First-principles data

With r2SCAN meta-GGA, we obtain for tetragonal Pb2BiVO6 [P4/mmm, tetragonal] (remark: not the ground state) a density of states at the Fermi level of 0.056 states/eV per atom, a spin polarisation near the Fermi level of 19.57 % and a largest spin moment on one atom of 0.776 μB.